{"formula": "PbHfBr6", "sg": "C2/m, No. 12", "xc": "HSE", "calculated smallest direct gap [eV]": 3.74, "calculated band-gap energy (incl. SOC) [eV]": 3.20, "calculated smallest same-k valence-to-conduction gap with SOC [eV]": 3.20}
{"formula": "Bi2AmO4Br", "sg": "P4/mmm", "xc": "r²SCAN", "average volume of bismuth atoms by Bader partitioning [Å³]": 20.4, "average volume of americium atoms by Bader partitioning [Å³]": 16.9, "average volume of oxygen atoms by Bader partitioning [Å³]": 13.2, "average volume of bromine atoms by Bader partitioning [Å³]": 33.3}
{"formula": "LiZnBO3", "sg": "P-1", "xc": "r2SCAN shifted to the HSE06 gap", "static refractive index n(0)": 1.67, "optical permittivity ε_opt": 2.78, "real part of the complex refractive index at 589 nm": 1.68, "Δn(λ → ∞)": 0.071, "birefringence (λ = 589 nm)": 0.073, "Abbe number": 63}
{"formula": "Li3Mg2NbO6", "sg": "Fddd, No. 70", "xc": "r²SCAN", "conduction-band effective mass [m₀]": 1.80}
{"formula": "Sr2Pd4Ga3Al", "sg": "P-4m2", "xc": "r²SCAN", "second-order elastic constant C11 [GPa]": 120, "second-order elastic constant C12 [GPa]": 58.6, "second-order elastic constant C13 [GPa]": 80.6, "second-order elastic constant C33 [GPa]": 104, "second-order elastic constant C44 [GPa]": 32.5, "second-order elastic constant C66 [GPa]": 10.4}
{"formula": "CeNiAl", "sg": "P-62m, No. 189", "xc": "r²SCAN", "density of states at the Fermi level [per eV per atom]": 0.64}
{"formula": "CaCu2Zn4", "sg": "I4/mmm, No. 139", "xc": "r²SCAN", "average volume of calcium atoms by Bader partitioning [Å³]": 12.7, "average volume of copper atoms by Bader partitioning [Å³]": 14.6, "average volume of zinc atoms by Bader partitioning [Å³]": 16.1}
{"formula": "Ni3Ir2", "sg": "R-3m, No. 166", "xc": "r²SCAN", "real dielectric function ε1(633 nm)": -16, "imaginary part of the dielectric function at 633 nm": 29}